Within HSE06, the C–Pt complex (Cᵢ–Pt_Si) in Si (charge +1, spin 1/2, about Cs symmetry, nucleus: Si with 4 Si at 2.34 to 2.37 Å, 3.43 Å from the atom with the most spin, mean of 2 alike) (remark: the isotropic part lacks core polarization) is found to have a ²⁹Si a_iso of -22.2 MHz and a ²⁹Si anisotropic hyperfine parameter b (with A∥ = a + 2b) of -3.62 MHz.